* indium phosphide in #216, Ca substituting for In at the (110) antiphase boundary, laterally displaced from the ideal structure, net charge -1 e (e > 0): DFT (r2SCAN) Bader charge of Ca (on the site nearest the fault plane) 1.41 e, distance from Ca to its nearest atom (on the site nearest the fault plane) 2.695 Å, Bader charge of Ca (far from the fault) 1.44 e, distance from Ca to its nearest atom (far from the fault) 2.725 Å
* one Ca atom on free-standing monolayer h-BN with a 21.8° tilt boundary of pentagons and heptagons, with N-N bonds, where it lands from below: r²SCAN+rVV10 Bader charge of Ca 1.49 e, Hirshfeld moment of Ca 0.00 μB, net spin moment 0 μB, shortest Ca-N distance 2.12 Å, shortest Ca-B distance 2.74 Å
* aluminum in #225, Al-site Ca at the (111) ISF: r²SCAN (VASP) Bader charge of Ca (on the site nearest the fault plane) 1.1 e, shortest Ca-Al distance (on the site nearest the fault plane) 2.931 Å, displacement of Ca off its site (on the site nearest the fault plane) 0.07 Å, Bader charge of Ca (far from the fault) 1.1 e, shortest Ca-Al distance (far from the fault) 2.918 Å, displacement of Ca off its site (far from the fault) 0.00 Å
* indium arsenide in #216, Ca solute atom at an In lattice site, coherent TB on (111),, rotational twin, defect charge q = -1: DFT (r2SCAN) Bader charge of Ca (on the site nearest the fault plane) 1.43 e, distance from Ca to its nearest atom (on the site nearest the fault plane) 2.794 Å, Bader charge of Ca (far from the fault) 1.43 e, distance from Ca to its nearest atom (far from the fault) 2.793 Å
* Ca adatom on free-standing 1H-MoS2 monolayer with a MoS_3 vacancy cut from the upper face, one Mo removed with three of its S neighbours, adsorption geometry, approach from the underside: r²SCAN+rVV10 Bader charge of Ca 1.51 e, Hirshfeld moment of Ca 0.00 μB, net spin moment 0 μB, shortest Ca-S distance 2.64 Å, shortest Ca-Mo distance 3.14 Å
* fluorite calcium fluoride, fluorine vacancy (V_F), net charge -1 e: DFT (r2SCAN) (remark: leaves out electrons in basins with no nucleus) Bader charge of Ca (mean over 4 atoms 2.3 Å from the defect's centre) 1.54 e, Bader charge of F (mean over 6 atoms 2.8 Å from the defect's centre) -0.87 e, Bader charge of F (mean over 6 atoms 3.9 Å from the defect's centre) -0.85 e
* one excess Ca atom in organosilicate low-k dielectric (SiCOH) with 1/4 of bridges as CH2, net charge 0, mean of per-cell minimum-energy sites: DFT (r2SCAN) (remark: the glass is a bond-switching model) Bader charge of Ca 1.62 e, net spin moment 0 μB
* extra Ca atom in methyl-doped organosilicate glass (SiCOH) at one CH3 to three Si, net charge +2, mean of per-cell minimum-energy sites: DFT (r2SCAN) (remark: the glass is a bond-switching model) Bader charge of Ca 1.69 e, net spin moment 0 μB
* Ca atom inserted into amorphous Si3N4, net charge 0, mean of per-cell minimum-energy sites: DFT (r2SCAN) (remark: a learned potential made the glass; the guest binds to a flaw of the glass in some cells) Bader charge of Ca 1.57 e, net spin moment 0 μB
* extra Ca atom in organosilicate low-k glass (SiCOH) with one methyl group bonded to each Si, defect charge +2, ensemble average over cells: DFT (r2SCAN) (remark: the glass is a bond-switching model) Bader charge of Ca (at the start of migration) 1.67 e, net spin moment (at the start of migration) 0 μB, distance from Ca to its nearest atom (at the start of migration) 2.34 Å, strain energy of the glass (at the start of migration) 1.67 eV
* single Ca atom on suspended single-layer 1H-MoSe2 with one V_Se in the top face, adsorption from the upper side, relaxed: r²SCAN+rVV10 Bader charge of Ca 1.44 e, Hirshfeld moment of Ca 0.16 μB, net spin moment 2 μB, shortest Ca-Mo distance 3.12 Å
* one Ca atom on free-standing monolayer 1H-WS2 with a vacancy of one W and three of its S neighbours (cut from the upper face), where it lands from below: r²SCAN+rVV10 Bader charge of Ca 1.51 e, Hirshfeld moment of Ca 0.00 μB, net spin moment 0 μB, shortest Ca-S distance 2.66 Å, shortest Ca-W distance 3.16 Å
* an extra Ca atom in amorphous Si4O5N2, charge +1, mean over cells' lowest sites: DFT (r2SCAN) (remark: a learned potential made the glass) Bader charge of Ca 1.66 e, net spin moment 1 μB
* W in Im-3m, Ca on W's site at the top of the slip by 1/2[1-11] on (110): DFT (r2SCAN) Bader charge of Ca (on the site nearest the fault plane) 1.09 e, distance from Ca to its nearest atom (on the site nearest the fault plane) 2.806 Å, Bader charge of Ca (far from the fault) 1.06 e, distance from Ca to its nearest atom (far from the fault) 2.811 Å, relaxation volume (far from the fault) 5.1 Å³
* Ca atom inserted into amorphous Al2O3, net charge +2, mean of per-cell minimum-energy sites: DFT (r2SCAN) (remark: a learned potential made the glass) Bader charge of Ca 1.60 e, net spin moment 0 μB
* InN in P63mc, Ca on In's site at the I1 stacking fault on (0001), charge -1: DFT (r2SCAN) Bader charge of Ca (on the site nearest the fault plane) 1.47 e, distance from Ca to its nearest atom (on the site nearest the fault plane) 2.3 Å, Bader charge of Ca (far from the fault) 1.47 e, distance from Ca to its nearest atom (far from the fault) 2.298 Å
* ZnO in P63mc, Ca on Zn's site at the I1 stacking fault on (0001), charge 0: DFT (r2SCAN) Bader charge of Ca (on the site nearest the fault plane) 1.54 e, distance from Ca to its nearest atom (on the site nearest the fault plane) 2.184 Å, Bader charge of Ca (far from the fault) 1.54 e, distance from Ca to its nearest atom (far from the fault) 2.183 Å, relaxation volume (far from the fault) 8.7 Å³